Calculated properties

| compound | symmetry | system | theory | remark | result |
|---|---|---|---|---|---|
| zinc-blende Si0.5Ge0.5 | - | (P_Si + B_Si) complex, ordered alloy | DFT-HSE06 | B_Si–P_Si(0) can rearrange into a lower defect | total magnetic moment in charge state 0 0 μ_B |
| Zr3TiO8 | I-42m | Mn on Zr's site, site 4d at 0 0.5 0.25 | r2SCAN with HSE06 band edges | - | luminescence band width at 300 K for capture of an electron by the defect with charge 0 0.70 eV |
| ordered ZnSn0.5Ge0.5N2 | I-4, No. 82 | V_Ge^× center, under germanium-rich conditions | DFT-r2SCAN | - | formation energy 5.9 eV |
| LaTi0.25Cr0.75O3 | Pnma, No. 62 | random-alloy phase | r2SCAN+U | - | mean absolute spin magnetic moment within Cr atomic spheres 2.36 μ_B; mean absolute spin magnetic moment within Ti atomic spheres 0.62 μ_B |
| (010) K1 O10 V4 surface | Cmcm, No. 63 | 2 O termination above 2 V and 2 O | DFT-r2SCAN | - | vacuum work function 5.9 eV |
| β-Si3N4 | - | (O_i + B_Si) complex | DFT-r2SCAN | the host may rearrange around B_Si–O_i(-3); B_Si–O_i can rearrange into a lower defect; the host may rearrange around O_i(-2) | pair binding energy (positive = bound) for B_Si′ + O_i′′ -> (B_Si-O_i)′′′ -0.50 eV |
| (010) O6 Ta2 Zn1 surface | Pbcn, No. 60 | 2 O termination above Ta, from the bulk band edges | DFT-r2SCAN | - | E_vac − E_VBM 8.3 eV |
| B1 Li3 S3 | Pnma, No. 62 | Mg_Li center, on the 4c site with fractional coordinates (0.0, 0.25, 0.05) | DFT-HSE06 | further charges may be stable | (+/0) thermodynamic transition level above the valence band edge 3.38 eV; (+/0) thermodynamic transition level below the conduction band edge 0.76 eV |
| Cu2O | Pn-3m | H migration by the interstitial mechanism, cuprite, charge +1 | DFT-HSE06 | - | energy barrier for three-dimensional migration 0.17 eV |
| L10 FePd | - | dilute Mn impurity | DFT-r2SCAN | it replaces Fe | E_sol at the solubility limit 0.39 eV; misfit volume ΔV 2.7 Å³ per solute atom; magnetic moment of the solute atom 4.0 μ_B |
| Al1 Ba1 Nb1 O5 | C2/c, No. 15 | La_Ba center | r2SCAN with HSE06 band edges | further charges may be stable; Its formation energy is below zero at every Fermi level, so either the crystal takes up this defect in bulk, or a competing phase that would limit it isn't listed | ZPL (h⁺ capture at q = 0) 3.86 eV; relaxation energy for hole capture in charge state 0 0.73 eV; ⟨ħω⟩ (h⁺ capture, initial q = 0) 90 meV; Huang–Rhys factor S (lower bound, hole capture, q = 0) 8.1; classical NMP hole-capture barrier (initial charge state 0) 3.38 eV; photoluminescence peak energy for radiative recombination of a valence-band hole with the defect in charge state 0 3.14 eV |
| (110) Au2 In1 Y2 surface | P4/mbm, No. 127 | Y termination above 2 In and, on the other side, Au termination above Y2Au2 | DFT-r2SCAN | - | mean surface energy γ 1.27 J/m2; mean direction-averaged surface stress (tensile positive) 1.4 N/m |
| Al2 Hf1 O5 | Cmcm, No. 63 | V_O center, 8f site, fractional coordinates 0, 0.31, 0.56 | r2SCAN with HSE06 band edges | further charges may be stable | (2+/0) thermodynamic transition level above the valence band edge 5.12 eV; (2+/0) thermodynamic transition level below the conduction band edge 1.70 eV |
| Ti2Ni2GaSb | I-42d | Te on Sb's site, in the growth that favours it most | r2SCAN with HSE06 band edges | further charges may be stable | formation energy with the Fermi level at midgap -0.01 eV |
| (001) P2 Sr1 surface | P21/c, No. 14 | a half layer of Sr termination above P | DFT-r2SCAN | - | E_surf 0.8 J/m2 |
| ordered In1.5Ga0.5O3 | Ia-3, No. 206 | O vacancy (V_O) diffusion, ion charge: -2, path: the easiest | r2SCAN on a learned potential's paths | - | diffusion barrier 0.86 eV |